{"compound": "copper (Cu)", "space_group": "Fm-3m", "system": "cleavage along a (100) plane doped with Cr at Cu sites, Cr coverage 3.92 atoms nm⁻² or 1 per 4 primitive 1×1 cells, no net cell charge, cleavage through a 1.79 Å interlayer gap", "method": "RPBE on rescaled r2SCAN geometries", "remark": "not checked against measurements", "change in the rigid work of separation per Cr atom (from the pure crystal's) [eV]": 0.15, "peak traction (in rigid separation, estimated at r2SCAN's peak opening) [GPa]": 18.4, "relative change in the peak traction (from the pure crystal's, estimated at r2SCAN's peak opening) [%]": 0.8}